Relaxed structures from a DFT study of these cases:
- C on O's site with added H near the interface of amorphous HfO2 on amorphous In3GaZn2O8
- C on O's site near the interface of amorphous HfO2 on amorphous In3GaZn2O8

They can include metastable forms and reference structures, such as a clean host or a free molecule. Learned potentials proposed many of the starting structures, and made any amorphous part.

A periodic cell (Ga10Hf40In30O160Zn20), relaxed in r2SCAN:
260
Lattice="11 0 0 0 11 0 0 0 26.6804" pbc="T T T"
O 4.401 5.68 0.328
In 1.789 9.209 0.271
O 5.139 10.935 0.467
Ga 0.861 4.048 0.711
O 3.547 8.215 0.724
O 10.494 5.313 0.814
In 9.656 1.793 0.93
Zn 5.132 1.808 1.075
O 0.497 7.683 1.099
O 7.021 5.243 1.404
Zn 6.956 7.338 1.409
O 7.437 9.633 1.472
O 8.908 7.3 1.555
O 0.6 2.573 1.844
In 9.676 9.347 1.788
O 1.984 5.014 1.94
O 0.771 10.142 1.885
In 4.933 9.487 1.986
In 1.9 0.925 2.05
In 3.723 6.465 2.112
In 8.919 5.196 2.279
Zn 7.294 0.345 2.402
O 9.298 0.355 2.434
O 3.626 2.121 2.398
Ga 0.816 6.417 2.426
O 6.449 2.22 2.502
Zn 5.963 4.087 2.514
O 9.178 3.147 2.734
O 5.455 7.57 2.734
O 3.211 10.389 2.95
Zn 3.064 3.754 3.259
O 2.193 7.261 3.364
O 4.623 5.007 3.522
O 10.565 5.8 3.613
O 5.844 10.649 3.603
In 1.643 9.205 3.733
Zn 4.341 0.867 3.83
Zn 7.784 2.44 3.934
In 0.028 3.404 3.944
O 10.364 9.056 3.894
O 0.832 1.279 4.165
O 7.928 5.586 4.189
In 10.065 0.138 4.455
In 9.281 7.341 4.561
In 5.84 6.6 4.651
O 1.914 3.882 4.79
O 8.097 0.689 4.879
O 7.349 8.086 4.884
In 6.744 9.932 5.386
O 3.715 1.376 5.542
O 7.09 3.101 5.66
O 9.817 3.661 5.657
Ga 8.13 4.657 5.826
O 3.983 7.012 5.789
O 2.005 9.371 5.81
In 2.724 5.329 6.044
In 1.699 1.234 6.126
O 6.436 5.546 6.364
O 10.053 7.757 6.441
O 10.789 0.164 6.485
Ga 3.482 8.571 6.631
O 4.931 9.758 6.601
Zn 0.263 9.218 6.7
Zn 5.516 3.607 6.816
In 7.817 1.448 6.855
Ga 4.439 0.513 7.017
O 7.724 10.376 7.205
O 1.092 5.664 7.284
O 3.802 4.24 7.435
In 10.783 4.049 7.534
O 5.794 1.599 7.552
O 8.891 5.213 7.565
O 0.963 2.376 7.778
Ga 9.329 7.008 7.893
O 2.872 0.439 7.96
Zn 6.409 6.22 8.118
O 9.104 2.204 8.279
O 2.971 8.249 8.442
In 10.537 0.65 8.603
O 7.757 7.588 8.63
O 0.31 9.551 8.615
O 6.265 4.042 8.675
Zn 1.537 6.8 8.742
In 7.278 9.605 9.05
Zn 2.237 2.171 9.237
In 8.22 3.908 9.316
O 10.57 7.079 9.345
Zn 5.871 2.009 9.528
In 4.257 4.596 9.476
In 2.236 10.059 9.457
O 10.253 4.339 9.81
O 5.434 6.349 9.777
O 4.034 2.51 9.936
O 9.149 10.378 9.915
O 6.42 0.225 10.104
O 1.108 0.74 10.092
Ga 10.351 8.895 10.15
O 2.703 6.095 10.175
In 4.069 7.794 10.47
O 6.105 8.794 10.73
O 7.4 2.655 10.763
Ga 9.848 6.068 10.811
O 8.095 5.363 11.023
O 3.682 9.837 10.982
O 1.762 3.212 11.109
O 0.905 9.112 11.2
In 8.191 0.801 11.35
O 9.156 7.871 11.325
In 6.937 7.027 11.366
In 10.752 3.249 11.612
Ga 5.399 10.437 11.556
Zn 0.61 0.157 11.937
O 10.096 1.369 11.887
In 2.114 5.141 11.936
In 3.53 2.176 12.004
O 4.04 4.258 12.113
O 10.976 5.476 12.149
Zn 7.311 3.858 12.278
O 5.322 1.173 12.407
O 4.916 6.998 12.485
O 7.421 10.398 12.735
O 9.198 3.735 13.141
In 0.958 8.451 13.18
In 8.866 8.851 13.21
O 2.187 0.905 13.28
Ga 4.839 5.356 13.312
O 7.581 2.108 13.396
O 10.51 10.116 13.37
O 2.053 6.535 13.569
O 4.989 10.014 13.61
O 7.369 7.484 13.691
O 1.07 3.757 13.826
O 6.391 4.54 13.805
Zn 5.583 8.228 13.891
O 8.802 2.636 13.988
O 10.348 7.413 14.028
Hf 6.354 0.535 14.223
Hf 0.064 5.557 14.31
Zn 3.212 10.44 14.257
Hf 1.266 2.013 14.812
Zn 9.94 0.281 14.872
O 2.177 8.781 14.876
O 5.037 1.955 15.092
O 4.132 5.252 15.058
O 8.135 0.189 15.335
Zn 7.894 6.502 15.274
O 9.435 5.249 15.425
Hf 3.019 6.94 15.449
O 0.698 0.056 15.615
O 10.481 2.257 15.599
Hf 5.707 3.869 15.714
O 4.812 7.963 15.66
O 1.27 5.942 15.994
O 2.508 2.483 16.219
O 5.914 10.809 16.22
O 7.37 2.647 16.334
O 3.184 10.755 16.275
O 6.727 5.418 16.441
Hf 9.197 3.551 16.489
Hf 1.499 9.721 16.77
Hf 4.405 1.195 16.91
O 7.675 7.886 16.884
Hf 5.822 8.873 17.153
Hf 7.761 0.743 17.264
O 4.718 3.373 17.39
O 2.581 7.757 17.397
O 10.832 8.172 17.366
O 0.134 4.06 17.58
O 9.517 10.618 17.632
Hf 0.854 6.499 17.925
Hf 2.004 3.29 17.972
O 8.67 4.637 18.113
O 9.231 2.026 18.17
Hf 9.052 8.715 18.271
O 5.981 1.209 18.372
Hf 7.08 5.961 18.354
O 5.385 7.371 18.441
O 4.525 9.848 18.5
O 7.25 9.938 18.474
O 1.339 10.608 18.56
O 3.358 1.833 18.683
O 2.258 5.1 18.814
O 0.877 2.075 19.109
Hf 10.486 0.498 19.241
Hf 10.061 3.639 19.425
O 6.007 4.793 19.399
O 8.381 7.149 19.444
Hf 5.272 2.971 19.485
O 10.72 5.827 19.534
Hf 3.705 8.108 19.455
O 1.542 7.624 19.735
O 10.056 9.405 19.939
Hf 5.927 10.662 20.022
Hf 2.519 0.633 20.133
O 6.869 2.425 20.508
O 4.546 0.991 20.727
O 9.822 1.896 20.661
O 8.704 4.486 20.656
O 3.662 6.527 20.709
O 2.741 9.658 20.747
Hf 1.563 5.686 20.761
O 5.109 8.99 20.907
O 0.627 0.13 21.021
O 0.491 3.929 21.03
O 4.285 3.652 21.148
Hf 9.321 6.309 21.151
Hf 0.717 9.028 21.207
O 7.391 10.607 21.322
O 2.298 1.881 21.728
O 0.149 6.919 21.885
Hf 7.549 3.457 22.005
Hf 0.29 2.069 22.116
O 8.06 7.574 22.064
Hf 4.458 5.45 22.268
O 6.458 5.162 22.382
O 2.3 5.57 22.603
Hf 3.934 9.085 22.626
Hf 8.245 9.49 22.644
Hf 4.179 2.108 22.662
O 1.993 8.517 22.818
O 10.264 9.336 22.767
O 8.903 5.307 23.029
O 4.22 10.987 23.099
O 6.234 2.314 23.208
O 8.996 2.553 23.22
O 4.848 7.324 23.272
O 4.091 4 23.638
O 0.622 0.625 23.712
O 0.503 3.21 23.788
Hf 7.302 6.558 23.813
Hf 1.401 6.841 23.884
O 7.311 8.621 24.229
O 8.675 10.886 24.19
O 3.253 1.789 24.538
Hf 9.79 4.158 24.526
Hf 7.576 1.644 24.643
Hf 10.536 10.191 24.702
O 3.797 9.146 24.845
O 6.178 0.144 24.87
O 10.972 5.858 24.88
O 5.801 5.742 24.985
O 2.85 6.267 25.075
O 0.622 8.448 25.234
Hf 4.167 0.076 25.259
Hf 1.22 1.825 25.275
O 8.057 3.49 25.386
O 8.461 6.236 25.446
Hf 3.902 4.257 25.612
Hf 4.546 7.333 25.619
O 10.622 3.043 26.133
Hf 7.306 9.872 26.088
O 10.888 0.49 26.186
O 2.191 3.472 26.245
O 9.312 9.107 26.191
O 5.33 3.063 26.312
Zn 6.78 4.597 26.3
Hf 10.075 7.068 26.351
O 2.432 0.272 26.469
O 6.129 8.217 26.515
O 7.984 0.929 26.565

A periodic cell (CGa10HHf40In30O159Zn20, charge -1), relaxed in r2SCAN:
261
Lattice="11 0 0 0 11 0 0 0 26.6804" pbc="T T T"
O 4.348 5.724 0.318
In 1.719 9.246 0.269
O 5.056 0.004 0.511
Ga 0.836 4.073 0.742
O 3.468 8.249 0.712
O 10.501 5.381 0.912
In 9.622 1.829 0.959
Zn 5.056 1.873 1.072
O 0.403 7.771 1.121
O 6.996 5.296 1.429
Zn 6.904 7.393 1.43
O 7.419 9.642 1.471
O 8.853 7.331 1.586
In 9.61 9.38 1.804
O 0.567 2.608 1.915
In 4.844 9.493 1.945
O 0.693 10.195 1.91
In 1.853 0.943 2.011
O 1.935 5.037 1.984
In 3.65 6.487 2.094
Zn 7.218 0.415 2.256
In 8.874 5.252 2.341
O 3.548 2.155 2.39
Ga 0.726 6.444 2.404
O 9.227 0.396 2.485
O 6.401 2.262 2.52
Zn 5.926 4.109 2.46
O 5.367 7.596 2.747
O 9.116 3.183 2.768
O 3.113 10.395 2.936
Zn 3.012 3.782 3.301
O 2.115 7.328 3.281
O 4.584 5.003 3.458
O 5.777 10.7 3.506
O 10.507 5.901 3.666
In 1.535 9.229 3.736
Zn 4.253 0.863 3.79
O 10.261 9.076 3.898
Zn 7.724 2.409 3.997
In 10.958 3.389 3.989
O 7.887 5.593 4.236
O 0.659 1.275 4.252
In 9.922 0.114 4.541
In 5.754 6.565 4.651
In 9.229 7.354 4.679
O 1.837 3.9 4.8
O 7.271 8.081 4.8
O 7.988 0.682 4.96
In 6.621 9.924 5.282
O 3.461 1.361 5.415
O 7.046 3.062 5.711
O 9.783 3.659 5.663
O 3.831 6.878 5.692
O 1.828 9.169 5.789
Ga 8.065 4.627 5.865
In 1.511 1.287 6.222
In 2.581 5.245 6.218
O 6.297 5.495 6.338
O 4.706 9.688 6.278
O 10.672 0.067 6.53
O 9.87 7.957 6.548
Ga 3.357 8.421 6.571
Ga 4.198 0.396 6.815
Zn 5.467 3.564 6.842
In 7.57 1.363 7.049
Zn 0.294 9.189 6.981
O 7.454 10.266 7.14
O 5.492 1.541 7.373
O 8.783 5.345 7.443
O 0.976 5.551 7.444
O 3.789 4.194 7.479
In 10.522 4.004 7.713
O 2.669 0.307 7.795
O 0.833 2.317 7.936
Ga 9.119 7.088 7.947
O 9.024 2.326 8.127
Zn 6.398 6.051 8.146
O 2.917 8.064 8.355
In 10.307 0.586 8.577
O 6.316 4.059 8.732
O 7.514 7.574 8.744
O 0.517 9.749 8.861
Zn 1.407 6.7 8.968
In 7.003 9.692 9.072
O 10.397 7.045 9.272
Zn 5.318 1.254 9.396
In 2.611 9.909 9.448
O 7.165 0.838 9.498
Zn 2.002 2.059 9.466
In 4.319 4.443 9.528
O 4.791 10.325 9.601
O 9.089 10.007 9.724
In 7.963 3.408 9.789
O 10.045 4.287 9.822
O 5.292 6.398 9.762
O 3.945 2.446 9.892
O 2.651 5.616 10.196
Ga 10.527 8.799 10.281
O 10.476 1.222 10.507
O 2.304 0.499 10.746
In 3.718 7.333 10.749
O 1.343 7.924 10.714
Ga 9.805 5.948 10.8
In 6.978 7.104 11.042
O 6.545 9.098 11.107
In 8.484 0.524 11.192
O 1.56 2.985 11.244
O 8.005 5.362 11.178
O 9.189 7.713 11.336
Ga 5.059 10.121 11.569
In 10.463 3.025 11.678
O 3.456 9.131 11.691
Zn 0.747 0.397 11.841
C 8.227 2.593 11.776
In 3.542 1.945 11.954
O 4.022 4.077 12.115
In 2 4.828 12.089
O 10.868 9.679 12.075
O 5.399 0.878 12.205
H 7.225 2.562 12.226
O 10.864 5.303 12.214
O 5.22 6.829 12.464
In 1.413 8.368 12.794
Zn 8.185 4.299 12.924
O 8.022 10.57 13.023
In 9.157 8.781 13.136
O 10.857 1.485 13.192
Ga 4.975 5.159 13.219
O 2.286 6.499 13.434
O 2.646 1.019 13.61
O 5.205 9.853 13.676
O 6.459 4.27 13.775
Zn 5.842 8.028 13.948
O 1.226 3.938 13.981
O 7.686 7.601 13.974
O 10.727 7.607 13.968
Hf 6.407 0.393 14.172
Hf 0.101 5.689 14.414
Zn 3.406 10.383 14.364
O 9.26 4.737 14.463
Zn 9.815 0.741 14.693
Hf 1.209 2.069 14.696
O 2.276 8.79 14.736
O 5.273 1.964 15.049
O 4.338 5.318 14.985
O 8.113 0.451 15.375
Hf 3.146 6.973 15.384
O 0.509 10.972 15.421
Zn 8.32 6.695 15.508
O 10.447 2.455 15.684
Hf 5.873 3.929 15.716
O 4.916 7.983 15.673
O 1.554 5.866 15.972
O 2.504 2.425 16.232
O 5.889 10.786 16.164
O 10.065 6.02 16.316
O 3.154 10.768 16.319
O 7.541 2.837 16.352
Hf 9.302 3.924 16.426
O 6.987 5.472 16.389
Hf 1.404 9.761 16.661
Hf 4.387 1.27 16.809
O 7.675 7.972 17.009
Hf 5.839 8.954 17.182
Hf 7.817 0.947 17.296
O 4.738 3.434 17.322
O 2.56 7.845 17.348
O 10.851 8.336 17.393
O 0.139 4.113 17.635
O 9.505 10.703 17.648
Hf 0.663 6.461 17.717
Hf 2.019 3.337 17.919
O 8.637 4.651 18.232
O 5.971 1.296 18.299
O 9.247 2.073 18.288
Hf 7.094 6.037 18.343
Hf 9.061 8.827 18.308
O 5.342 7.401 18.425
O 4.525 9.898 18.54
O 7.253 10.044 18.515
O 1.321 10.682 18.486
O 3.392 1.923 18.671
O 2.211 5.174 18.77
O 0.914 2.134 19.136
Hf 10.5 0.563 19.235
Hf 3.61 8.148 19.328
Hf 5.263 3.02 19.42
Hf 10.051 3.673 19.447
O 6.002 4.843 19.368
O 10.688 5.87 19.535
O 8.372 7.207 19.477
O 1.476 7.71 19.743
O 10.027 9.497 19.992
Hf 5.935 10.714 20.029
Hf 2.528 0.673 20.059
O 6.841 2.443 20.502
O 4.539 1.042 20.718
O 9.844 1.934 20.73
Hf 1.535 5.775 20.661
O 3.635 6.612 20.669
O 2.746 9.694 20.718
O 8.729 4.507 20.756
O 5.142 9.068 20.94
O 0.67 0.18 21.009
O 4.302 3.696 21.13
O 0.501 3.988 21.056
Hf 9.303 6.359 21.14
Hf 0.72 9.079 21.185
O 7.375 10.691 21.381
O 2.322 1.923 21.701
O 0.104 6.982 21.905
Hf 7.492 3.48 21.995
Hf 0.346 2.138 22.078
O 8.032 7.623 22.089
Hf 4.411 5.495 22.199
O 6.422 5.205 22.386
O 2.276 5.639 22.549
Hf 4.16 2.147 22.636
Hf 3.927 9.132 22.57
Hf 8.214 9.538 22.66
O 1.974 8.564 22.816
O 10.227 9.41 22.796
O 4.196 0.032 23.11
O 8.866 5.381 23.1
O 6.193 2.357 23.258
O 8.89 2.616 23.291
O 4.817 7.363 23.28
O 4.044 4.053 23.613
O 0.619 0.664 23.733
O 0.441 3.24 23.818
Hf 7.263 6.593 23.8
Hf 1.353 6.874 23.826
O 7.277 8.654 24.265
O 8.617 10.924 24.263
Hf 9.732 4.197 24.54
O 3.219 1.84 24.556
Hf 7.521 1.71 24.689
Hf 10.51 10.247 24.692
O 6.134 0.187 24.925
O 10.935 5.905 24.909
O 3.754 9.194 24.851
O 5.764 5.784 24.995
O 2.804 6.3 25.055
O 0.588 8.502 25.239
Hf 4.124 0.115 25.253
Hf 1.18 1.885 25.277
O 8.059 3.507 25.512
O 8.395 6.275 25.504
Hf 3.869 4.299 25.583
Hf 4.489 7.373 25.578
Hf 7.284 9.884 26.074
O 10.839 0.563 26.208
O 10.606 3.116 26.2
O 9.292 9.144 26.219
O 5.308 3.131 26.333
O 2.175 3.506 26.283
Zn 6.766 4.69 26.303
Hf 10.028 7.107 26.355
O 2.38 0.303 26.504
O 6.039 8.285 26.557
O 7.921 0.959 26.655

A periodic cell (CGa10HHf40In30O159Zn20, charge +3), relaxed in r2SCAN:
261
Lattice="11 0 0 0 11 0 0 0 26.6804" pbc="T T T"
O 4.341 5.737 0.342
In 1.721 9.25 0.267
O 5.066 0.008 0.528
Ga 0.841 4.079 0.745
O 3.467 8.258 0.745
In 9.626 1.828 0.936
O 10.517 5.392 0.92
Zn 5.051 1.878 1.075
O 0.402 7.786 1.143
O 6.986 5.294 1.435
Zn 6.904 7.383 1.423
O 7.422 9.638 1.486
O 8.853 7.332 1.608
In 9.621 9.38 1.79
O 0.58 2.606 1.911
O 0.708 10.211 1.919
In 1.89 0.951 1.989
O 1.935 5.036 2.01
In 4.863 9.503 1.968
In 3.648 6.503 2.119
Zn 7.211 0.413 2.237
In 8.873 5.252 2.322
O 3.566 2.168 2.425
Ga 0.725 6.446 2.414
O 9.234 0.402 2.467
O 6.394 2.26 2.517
Zn 5.899 4.112 2.455
O 9.134 3.189 2.741
O 5.385 7.606 2.774
O 3.145 10.419 2.958
Zn 3.011 3.795 3.309
O 2.108 7.313 3.336
O 4.582 5.018 3.491
O 5.806 10.693 3.556
O 10.51 5.878 3.679
In 1.56 9.239 3.698
Zn 4.288 0.881 3.809
Zn 7.748 2.415 3.924
In 10.99 3.397 3.932
O 10.278 9.081 3.904
O 0.729 1.279 4.234
O 7.89 5.625 4.227
In 9.982 0.136 4.465
In 5.766 6.578 4.641
In 9.245 7.368 4.652
O 1.839 3.889 4.838
O 8.031 0.66 4.923
O 7.291 8.065 4.966
In 6.659 9.93 5.326
O 3.589 1.394 5.494
O 7.026 3.081 5.636
O 9.755 3.591 5.597
O 3.847 6.919 5.736
Ga 8.056 4.641 5.818
O 1.879 9.342 5.772
In 1.599 1.211 6.165
In 2.607 5.269 6.19
O 6.293 5.48 6.329
O 4.779 9.722 6.4
O 10.678 0.097 6.495
Ga 3.368 8.496 6.538
O 9.926 7.918 6.557
Zn 5.464 3.574 6.828
Ga 4.339 0.458 6.902
In 7.679 1.433 6.86
Zn 0.294 9.221 6.905
O 7.474 10.37 7.256
O 8.85 5.276 7.422
O 5.658 1.584 7.488
In 10.577 3.972 7.534
O 3.773 4.185 7.489
O 1.007 5.531 7.488
O 2.793 0.389 7.885
O 0.84 2.283 7.909
Ga 9.162 7.018 7.919
O 9.044 2.338 8.101
Zn 6.272 6.085 8.105
O 2.881 8.126 8.314
In 10.366 0.658 8.522
O 6.28 4.137 8.732
O 7.546 7.429 8.741
O 0.575 9.862 8.802
Zn 1.534 6.734 8.928
In 7.009 9.468 9.049
Zn 2.237 1.95 9.239
O 10.428 7.142 9.303
Zn 5.561 1.302 9.471
In 4.272 4.423 9.533
In 2.748 9.895 9.472
O 5.078 10.401 9.603
In 7.943 3.427 9.652
O 9.057 9.956 9.695
O 5.252 6.387 9.832
O 4.054 2.394 9.881
O 9.865 4.361 9.875
Ga 10.673 8.924 10.142
O 7.324 1.517 10.184
O 2.639 5.641 10.253
O 10.306 1.28 10.526
O 2.184 0.486 10.681
Ga 10.062 6.011 10.784
O 1.271 7.98 10.776
O 1.743 3.025 11.089
In 6.91 6.795 11.085
In 3.714 7.227 11.064
O 6.638 8.928 11.127
In 8.589 0.326 11.264
In 10.74 3.132 11.399
O 8.874 7.194 11.478
O 3.538 9.194 11.498
O 7.56 4.47 11.586
Ga 5.212 10.055 11.581
Zn 0.709 0.428 11.932
In 3.514 1.843 11.88
O 10.659 9.697 11.995
O 4.111 3.994 12.12
H 6.502 2.816 12.198
In 2.13 4.766 12.193
O 10.983 5.218 12.164
O 5.347 0.832 12.263
O 5.321 6.774 12.543
C 7.201 3.547 12.605
In 1.289 8.339 12.826
In 9.027 8.664 13.037
O 7.933 10.55 13.01
O 10.586 1.794 13.073
Ga 5.003 5.101 13.232
O 2.582 6.586 13.207
O 2.355 0.894 13.425
Zn 8.883 2.75 13.542
O 6.59 4.226 13.689
O 5.146 9.805 13.669
O 10.649 7.468 13.818
O 1.24 3.893 13.992
Zn 5.829 8.026 14.033
O 7.662 7.677 14.138
Hf 6.332 0.377 14.213
Zn 3.314 10.364 14.288
Hf 10.989 5.56 14.417
O 9.372 4.374 14.5
Hf 1.085 1.995 14.699
O 2.251 8.725 14.655
O 5.205 1.96 15.038
O 4.369 5.266 14.953
Hf 3.138 6.964 15.339
O 0.609 10.82 15.309
O 8.044 0.548 15.357
Zn 9.863 0.298 15.582
Zn 8.271 6.725 15.625
O 4.87 7.952 15.715
O 10.389 2.252 15.752
Hf 5.803 3.903 15.79
O 1.486 5.892 15.849
O 2.414 2.356 16.179
O 3.147 10.712 16.24
O 5.849 10.783 16.178
O 9.979 5.969 16.255
O 7.464 2.834 16.384
O 6.911 5.468 16.394
Hf 9.277 3.848 16.523
Hf 1.466 9.659 16.745
Hf 4.316 1.226 16.825
O 7.621 7.975 17.062
Hf 5.788 8.951 17.224
Hf 7.698 0.969 17.346
O 4.648 3.426 17.305
O 2.488 7.833 17.255
O 10.797 8.306 17.387
O 0.119 4.1 17.582
O 9.475 10.717 17.551
Hf 0.637 6.43 17.691
Hf 2.001 3.317 17.892
O 8.615 4.679 18.235
O 5.895 1.302 18.303
O 9.189 2.089 18.266
Hf 9.026 8.82 18.344
Hf 7.06 6.045 18.369
O 5.317 7.413 18.462
O 4.478 9.918 18.53
O 7.233 10.081 18.531
O 1.293 10.679 18.457
O 3.345 1.893 18.645
O 2.174 5.171 18.706
O 0.875 2.142 19.103
Hf 10.469 0.584 19.24
O 5.957 4.824 19.332
Hf 5.215 3.018 19.47
Hf 10.046 3.693 19.481
O 10.68 5.87 19.502
O 8.361 7.216 19.49
Hf 3.632 8.161 19.451
O 1.5 7.724 19.73
O 10.004 9.551 19.96
Hf 2.496 0.688 20.095
Hf 5.886 10.714 20.066
O 6.81 2.438 20.495
O 4.5 1.052 20.721
O 9.82 1.947 20.709
O 8.699 4.511 20.744
Hf 1.53 5.779 20.657
O 3.624 6.559 20.669
O 2.705 9.725 20.749
O 5.062 9.039 20.919
O 0.628 0.196 20.991
O 0.481 3.994 21.044
O 4.277 3.698 21.154
Hf 9.286 6.357 21.173
Hf 0.697 9.084 21.202
O 7.307 10.665 21.41
O 2.287 1.932 21.715
O 0.101 6.992 21.866
Hf 7.474 3.475 22.006
Hf 0.308 2.136 22.109
O 8.017 7.62 22.097
Hf 4.395 5.499 22.257
O 6.409 5.199 22.396
O 2.247 5.639 22.548
Hf 3.888 9.143 22.632
Hf 4.138 2.154 22.671
Hf 8.193 9.533 22.687
O 1.947 8.57 22.826
O 10.212 9.408 22.782
O 4.194 0.04 23.123
O 8.864 5.381 23.092
O 6.181 2.353 23.255
O 8.894 2.614 23.274
O 4.789 7.375 23.286
O 4.025 4.05 23.639
O 0.604 0.669 23.725
O 0.44 3.249 23.821
Hf 7.261 6.585 23.822
Hf 1.349 6.866 23.849
O 7.272 8.641 24.282
O 8.616 10.919 24.266
Hf 9.726 4.199 24.549
O 3.209 1.833 24.567
Hf 7.516 1.7 24.69
Hf 10.508 10.243 24.695
O 6.132 0.18 24.93
O 10.928 5.905 24.912
O 3.732 9.2 24.871
O 5.75 5.791 25.005
O 2.799 6.302 25.066
O 0.583 8.496 25.247
Hf 4.127 0.121 25.277
Hf 1.177 1.889 25.279
O 8.05 3.501 25.5
O 8.4 6.258 25.514
Hf 3.864 4.309 25.613
Hf 4.482 7.379 25.61
Hf 7.282 9.883 26.088
O 10.844 0.557 26.203
O 10.606 3.122 26.2
O 9.29 9.141 26.225
O 5.304 3.137 26.345
O 2.177 3.498 26.297
Zn 6.766 4.683 26.307
Hf 10.032 7.107 26.363
O 2.385 0.311 26.522
O 6.033 8.29 26.574
O 7.919 0.955 26.656
